## an Al vacancy with added H near the interface of amorphous Al2O3 on amorphous InGaZnO4, 1.8 Å into the amorphous Al2O3 from interface 1
r²SCAN results
remark: one site in one model; shallow levels aren't counted; the passivant doesn't stay bonded at the defect; its depth differs with its charge
preferred charge state for a Fermi level at the valence band top of amorphous InGaZnO$_4$: 0.00 e
stable charge state at the CBM of amorphous InGaZnO$_4$: -2 e

## defect complex of an oxygen vacancy and an added nitrogen atom near the a-SiO$_2$/a-InGaZnO$_4$ heterointerface, 5.6 Å into the amorphous SiO2 from interface 1
r²SCAN results
remark: one site in one model; shallow levels aren't counted; a charge that is stable in HSE06 wasn't tried in r2SCAN
preferred charge state for a Fermi level at the valence band top of amorphous InGaZnO$_4$: 2 e
stable charge state at the CBM of amorphous InGaZnO$_4$: 0.00 e

## interstitial oxygen near the interface between amorphous HfO$_2$ and the underlying amorphous InGaZnO$_4$, 1.6 Å into the amorphous InGaZnO4 from interface 1, bonded to 1 In + 1 O + 1 Zn at charge 0, bonded to 1 Hf + 1 In + 1 Zn at charge -2
r²SCAN results
remark: one site in one model; shallow levels aren't counted; includes a wider rearrangement of the stack
preferred charge state for a Fermi level at the valence band top of amorphous InGaZnO$_4$: 0.00 e
stable charge state at the CBM of amorphous InGaZnO$_4$: -2 e